HSE06-D3(BJ)//r2SCAN+rVV10 gives the reaction AsH3(g) + Cl* → AsH2* + HCl(g) (exchange with a surface group; the two bonds swap partners) at a surface Si atom on chlorine-passivated silicon (110) surface (cell area 1.25 nm²) (remark: not checked against measurements; includes the strain of a crowded layer) an E_act (adsorbed reactants → TS) of 3.12 eV and an energy of the activated complex with the isolated reactants taken as zero of 2.91 eV.

rev-vdW-DF2//r2SCAN+rVV10 predicts that the reaction O-Ru(EtCp)* + H2O + H2O → O-Ru(OH)* + EtCpH + H2O (co-reactant's ligand exchange; following O-H* + Ru(EtCp)(dmpd) → O-Ru(EtCp)* + Hdmpd; the grafted Ru is bonded to one O and one OH of the surface; dmpd = 2,4-dimethylpentadienyl) on α-cristobalite SiO2(101) with single silanols (one OH per surface Si) at 4.9 per nm² (1.63 nm² supercell) (remark: r2SCAN+rVV10 missed its lab check on barriers; a lower path may exist; a spin crossing wasn't calculated) has a barrier height referenced to the adsorbed state of 1.24 eV and a ΔE‡ measured from the infinitely separated reactants of -0.31 eV.

rev-vdW-DF2//r2SCAN+rVV10 gives the reaction Si2H6(g) → SiH3* + SiH3* (dissociative adsorption) at the two atoms of one dimer (bare Si and bare Si) on otherwise H-covered Si(001)-2×1, with one Ge atom just under the site (2.36 nm² cell) (remark: r2SCAN+rVV10 missed its lab check on barriers) a barrier height referenced to the adsorbed state of 0.42 eV, a ΔE‡ measured from the infinitely separated reactants of 0.00 eV, an E_a,rev of 2.48 eV and an E_a,overall (largest energy increase from any state to a later one) of 0.42 eV.

r2SCAN+rVV10 predicts that the reaction Mo(C6H6)2 → Mo(C6H6)* + C6H6 on β-Si3N4(0001) with 6.0 × 10¹⁴ cm⁻² OH and 6.0 × 10¹⁴ cm⁻² NH (surface cell area 1.50 nm²) (remark: this method missed its lab check on barriers; a lower path may exist; from a constrained structure, not a true saddle; the slab has a lower form) has a surface reaction barrier starting from the adsorbed state of 2.92 eV.